Computed values

HISS run on defect complex of an oxygen vacancy and an added chlorine atom near the a-SiO2/a-InGaZnO4 heterointerface (model 2), 0.5 Å from interface 2 on the amorphous InGaZnO4 side (remark: one site in one model; includes a wider rearrangement of the stack; not checked against measurements) finished: chlorine binding energy (positive when bound, relative to the free atom) for a charge-conserving reaction at q = +1 = 5.10 eV
r²SCAN run on Si dangling bond (backed by two O and one Si) with added Cl near the interface of SiO2 on Si(110), 1.4 Å from interface 1 on the amorphous SiO2 side (remark: one site in one model; the site was built around H, so may be tight; a lower structure may be missing; not checked against measurements) finished: chlorine binding energy (positive when bound, relative to the free atom) for a charge-conserving reaction at q = 0 = 4.21 eV, binding energy Eb with respect to a free Cl atom (EF at the Si VBM, Eb > 0 if bound) = 3.92 eV, binding energy relative to an isolated Cl atom with the Fermi level at Si midgap (positive = bound) = 4.21 eV, binding energy Eb with respect to a free Cl atom (EF at the Si CBM, Eb > 0 if bound) = 4.21 eV
HSE06 run on O vacancy with added Cl near the amorphous HfO2/amorphous In2O3 interface, 5.4 Å from interface 1 on the amorphous HfO2 side (remark: one site in one model; not checked against measurements) finished: chlorine binding energy (positive when bound, relative to the free atom) for a charge-conserving reaction at q = +1 = 4.69 eV
r²SCAN run on O vacancy with added Cl near the amorphous Al2O3/amorphous InGa3Zn2O8 interface, 0.3 Å from interface 1 on the amorphous InGa3Zn2O8 side (remark: one site in one model; includes a wider rearrangement of the stack; a lower structure may be missing; not checked against measurements) finished: binding energy with respect to atomic Cl (positive = exothermic binding) at EF = EV of amorphous InGa3Zn2O8 = 1.29 eV, energy required to remove the Cl atom to a free atom, with the Fermi level at midgap of amorphous InGa3Zn2O8 = 2.15 eV, chlorine binding energy (positive when bound, relative to the free atom) for EF at the bottom of the conduction band of amorphous InGa3Zn2O8 = 3.00 eV
HISS run on trivalent germanium defect (bonded to two Ge and one O) capped with Cl near the (001) Ge/SiO2 interface, 0.6 Å deep in Ge, measured from interface 1 (remark: one site in one model; the site was built around H, so may be tight; a lower structure may be missing; not checked against measurements) finished: chlorine binding energy (positive when bound, relative to the free atom) for a charge-conserving reaction at q = 0 = 2.77 eV, binding energy Eb with respect to a free Cl atom (EF at the Ge VBM, Eb > 0 if bound) = 2.50 eV, binding energy relative to an isolated Cl atom with the Fermi level at Ge midgap (positive = bound) = 2.62 eV, binding energy Eb with respect to a free Cl atom (EF at the Ge CBM, Eb > 0 if bound) = 2.15 eV
r²SCAN run on Si4O5N2/Si(001) interface, Si dangling bond (backed by three Si, a model of the Pb1 centre) with added Cl near the interface, 1.1 Å deep in Si, measured from interface 2 (remark: one site in one model; the site was built around H, so may be tight; a lower structure may be missing; not checked against measurements) finished: chlorine binding energy (positive when bound, relative to the free atom) for a charge-conserving reaction at q = 0 = 2.70 eV, binding energy Eb with respect to a free Cl atom (EF at the Si VBM, Eb > 0 if bound) = 2.70 eV, binding energy relative to an isolated Cl atom with the Fermi level at Si midgap (positive = bound) = 2.70 eV, binding energy Eb with respect to a free Cl atom (EF at the Si CBM, Eb > 0 if bound) = 2.70 eV
HSE06 run on an As dangling bond (backed by one Al, one Ga and one In) with added Cl near the interface of Al2O3 on As-terminated In0.5Ga0.5As(001), 0.8 Å into the In0.5Ga0.5As from interface 2, the lower As-terminated (001) face of In0.5Ga0.5As against Al2O3 (remark: one site in one model; the defect moves or rebonds away from this site; the site was built around H, so may be tight; a lower structure may be missing; the passivant doesn't stay bonded at the defect; not checked against measurements) finished: energy cost of removing the bound Cl as a free atom with the Fermi energy at the valence band edge Ev of In0.5Ga0.5As = 1.77 eV
HISS run on Si dangling bond (backed by two N and one O) with added Cl near the interface of SiO2 on Si3N4, 0.7 Å from interface 2 on the amorphous Si3N4 side (remark: one site in one model; its depth differs with its charge; the site was built around H, so may be tight; a lower structure may be missing; not checked against measurements) finished: binding energy with respect to atomic Cl (positive = exothermic binding) at EF = EV of amorphous Si3N4 = 1.73 eV
HISS run on Ge dangling bond (Ge_3≡Ge•) with added Cl near the Al2O3/Ge(001) interface, interface 2 (lower Ge(001) face in contact with Al2O3), 0.5 Å into the Ge (remark: one site in one model; the site was built around H, so may be tight; a lower structure may be missing; not checked against measurements) finished: chlorine binding energy (positive when bound, relative to the free atom) for a charge-conserving reaction at q = 0 = 2.66 eV, binding energy Eb with respect to a free Cl atom (EF at the Ge VBM, Eb > 0 if bound) = 2.66 eV, binding energy relative to an isolated Cl atom with the Fermi level at Ge midgap (positive = bound) = 2.56 eV, binding energy Eb with respect to a free Cl atom (EF at the Ge CBM, Eb > 0 if bound) = 2.10 eV
HISS run on O vacancy with added Cl near the amorphous Al2O3/amorphous InGaZnO4 interface, 0.4 Å from interface 2 on the amorphous Al2O3 side (remark: one site in one model; not checked against measurements) finished: chlorine binding energy (positive when bound, relative to the free atom) for a charge-conserving reaction at q = +1 = 3.15 eV
r²SCAN run on O vacancy with added Cl near the amorphous Al2O3/amorphous In3GaZn2O8 interface, 0.4 Å from interface 1 on the amorphous Al2O3 side (remark: one site in one model; a lower structure may be missing; not checked against measurements) finished: binding energy with respect to atomic Cl (positive = exothermic binding) at EF = EV of amorphous In3GaZn2O8 = 1.15 eV, energy required to remove the Cl atom to a free atom, with the Fermi level at midgap of amorphous In3GaZn2O8 = 1.74 eV, chlorine binding energy (positive when bound, relative to the free atom) for EF at the bottom of the conduction band of amorphous In3GaZn2O8 = 2.33 eV
HISS run on a Si dangling bond (backed by three O) with added Cl near the interface of SiO2 on the polar faces of 4H-SiC, 4.6 Å into the amorphous SiO2 from interface 1, the Si face, (0001), of 4H-SiC against SiO2 (remark: one site in one model; the site was built around H, so may be tight; a lower structure may be missing; not checked against measurements) finished: chlorine binding energy (positive when bound, relative to the free atom) for a charge-conserving reaction at q = 0 = 4.70 eV, energy gained on binding a free Cl atom with the Fermi level at the top of the 4H-SiC valence band = 2.29 eV, Cl removal energy referenced to the free atom at EF = (Ec + Ev)/2 of 4H-SiC (positive if bound) = 4.13 eV, Cl binding energy Eb (free-atom reference, positive if bound, EF at the 4H-SiC CBM) = 4.65 eV
HISS run on near-interfacial (V_O + Cl) defect in the a-Al2O3/bixbyite In2O3(001) heterostructure, site in bixbyite In2O3, depth 2.4 Å, origin at interface 1 (remark: one site in one model; not checked against measurements) finished: chlorine binding energy (positive when bound, relative to the free atom) for a charge-conserving reaction at q = +1 = 3.12 eV, energy needed to detach the bound Cl as a free atom when EF lies at the bixbyite In2O3 valence band maximum (VBM) = -0.42 eV, energy released on binding a free Cl atom with the Fermi level in the middle of the band gap of bixbyite In2O3 = 1.36 eV, Eb vs. free Cl atom (EF = Ec of bixbyite In2O3, > 0 if bound) = 2.93 eV